AM05 gives Sr<sub>2</sub>TiNbO<sub>6</sub> (I4/m, no. 87) a density of states within about 0.4 eV of the Fermi level of 0.201 states/eV per atom.
PBE+D3 predicts that a v<sub>P</sub><sup>0</sup> center (site 2 of 2) in Ga<sub>3</sub>P<sub>2</sub>Sb (P3m1, no. 156) (24-atom simulation cell) has a density of states within about 0.4 eV of the Fermi level of 0.138 states/eV per atom.
PBEsol predicts that a neutral Pd-on-Al antisite in B2 AlPd (Pm-3m) (32-atom cell) has a density of states within about 0.4 eV of the Fermi level of 0.321 states/eV per atom.
PBE gives a v<sub>C</sub><sup>0</sup> center (site 1 of 3) in Ta<sub>4</sub>C<sub>3</sub> (R3m, no. 160) (28-atom simulation cell) a density of states within about 0.4 eV of the Fermi level of 0.411 states/eV per atom.
PBE predicts that TiZrGeSi<sub>3</sub> (C222, no. 21) has a density of states within about 0.4 eV of the Fermi level of 0.347 states/eV per atom.
PBEsol predicts that a neutral H interstitial in BaSrCa8 (P4/m) (30-atom cell) has a density of states within about 0.4 eV of the Fermi level of 1.228 states/eV per atom.
revTPSS predicts that a neutral B vacancy (site 2 of 2) in ReRuB4 (P-6m2) (24-atom cell) has a density of states within about 0.4 eV of the Fermi level of 0.277 states/eV per atom.
r2SCAN predicts that Co<sub>3</sub>Ni<sub>5</sub>Ge<sub>5</sub>Si<sub>3</sub> (Pm, no. 6) has a density of states within about 0.4 eV of the Fermi level of 0.313 states/eV per atom.
LAK gives a v<sub>Pt</sub><sup>0</sup> center in 1T-platinum(IV) selenide (P-3m1, no. 164) (27-atom simulation cell) a density of states within about 0.4 eV of the Fermi level of 0.217 states/eV per atom.
LDA predicts that IrNiSi<sub>4</sub> (R-3m, no. 166) has a density of states within about 0.4 eV of the Fermi level of 0.235 states/eV per atom.
LDA predicts that a neutral P vacancy (next to 3 Mo, 1 Ta and 2 W) in TaWMo2P4 (Cm) (24-atom cell) has a density of states within about 0.4 eV of the Fermi level of 0.537 states/eV per atom.
LDA predicts that arsenolamprite (arsenic) has a density of states within about 0.4 eV of the Fermi level of 0.135 states/eV per atom.
LDA predicts that a H<sub>i</sub><sup>0</sup> center in NbMo<sub>2</sub>CN<sub>2</sub> (P3m1, no. 156) (24-atom simulation cell) has a density of states within about 0.4 eV of the Fermi level of 0.330 states/eV per atom.
PW91 gives N substituting for O (6-fold site) in Sr2HfRuO6 (I4/m) (16.7% N) a density of states within about 0.4 eV of the Fermi level of 0.323 states/eV per atom, a spin polarisation near the Fermi level of 13.42 %, a net spin moment of the cell of 2.224 μB and a largest spin moment on one atom of 1.226 μB.
PBEsol gives YPtGe (F-43m) a density of states within about 0.4 eV of the Fermi level of 0.942 states/eV per atom, an elastic constant C11 of 160.2 GPa, an elastic constant C12 of 82.33 GPa and an elastic constant C44 of -10.08 GPa.
PBE predicts that an Au<sub>Ni</sub> center in Fe<sub>3</sub>Co<sub>2</sub>Ni (P4/mmm, no. 123) (1 of 4 replaced) has a density of states within about 0.4 eV of the Fermi level of 0.883 states/eV per atom, a spin polarisation near the Fermi level of -59.78 % and a largest spin moment on one atom of 2.726 μB.
PBEsol gives CsCl-type MgAu a density of states within about 0.4 eV of the Fermi level of 0.277 states/eV per atom.
r2SCAN gives Sr<sub>2</sub>SbVO<sub>6</sub> (Fm-3m, no. 225) (remark: doubtful) a density of states within about 0.4 eV of the Fermi level of 0.331 states/eV per atom and a spin polarisation near the Fermi level of 100 %.
LDA gives orthorhombic ruthenium diboride a density of states within about 0.4 eV of the Fermi level of 0.241 states/eV per atom.
WC predicts that WMoN<sub>2</sub> (P3m1, no. 156) has a density of states within about 0.4 eV of the Fermi level of 0.359 states/eV per atom.
r2SCAN predicts that Al<sub>2</sub>NP (C222, no. 21) (with +0.8% equibiaxial strain parallel to (110) in the ordered crystal's frame) (remark: doubtful) has a density of states within about 0.4 eV of the Fermi level of 0.048 states/eV per atom.
PBE gives TiTaAlC (P-3m1, no. 164) a density of states within about 0.4 eV of the Fermi level of 0.327 states/eV per atom.
LDA gives a v<sub>N</sub><sup>0</sup> center in HfTaCN (R3m, no. 160) (28-atom simulation cell) a density of states within about 0.4 eV of the Fermi level of 0.313 states/eV per atom.
vdW-DF-cx predicts that a neutral Ca vacancy (next to 12 Al and 4 Cu) in Ca2CuAl7 (P4mm) (40-atom cell) has a density of states within about 0.4 eV of the Fermi level of 0.300 states/eV per atom.
rSCAN gives a Pb<sub>In</sub> center (site 5 of 5) in Ni<sub>6</sub>CuIn<sub>5</sub> (Pmm2, no. 25) (x_Pb = 20%) a density of states within about 0.4 eV of the Fermi level of 0.465 states/eV per atom.
PBEsol gives a P<sub>C</sub> center (site 1 of 4) in GeSi<sub>2</sub>C<sub>2</sub>Sn (P3m1, no. 156) (1 of 12 replaced) a density of states within about 0.4 eV of the Fermi level of 0.160 states/eV per atom.
rev-vdW-DF2 predicts that GeSe2 (P-3m1) (remark: doubtful) has a density of states within about 0.4 eV of the Fermi level of 0.334 states/eV per atom.
WC gives Y<sub>2</sub>Re<sub>4</sub>SiGeC<sub>2</sub> (Amm2, no. 38) a density of states within about 0.4 eV of the Fermi level of 0.511 states/eV per atom.
PBEsol gives CuFeOSe (P3m1) (remark: not the ground state) a density of states within about 0.4 eV of the Fermi level of 0.684 states/eV per atom, a spin polarisation near the Fermi level of -49.81 % and a largest spin moment on one atom of 3.607 μB.
optB88-vdW predicts that a Se<sub>i</sub><sup>0</sup> center in Pt<sub>2</sub>S<sub>2</sub>SeTe (Pm, no. 6) (24-atom simulation cell) (remark: doubtful: the k-mesh, or the interpolation on it, may be too coarse) has a density of states within about 0.4 eV of the Fermi level of 0.281 states/eV per atom.
GFN1-xTB (tight binding) predicts that Rh substituting for Pt in TiPtSe4 (P-3m1) (1 in 6) (remark: doubtful: it relaxed to a cell whose proportions differ from the given one's by over 8%) has a density of states within about 0.4 eV of the Fermi level of 0.885 states/eV per atom.
PBE predicts that AlB<sub>4</sub>N<sub>4</sub>P (R3m, no. 160) has a density of states within about 0.4 eV of the Fermi level of 0.033 states/eV per atom.